{"compound": "Na3ScAs2", "space_group": "Cmmm", "method": "DFT (PBEsol)", "lowest zone-center optical phonon frequency (negative if imaginary) [cm-1]": -30.40}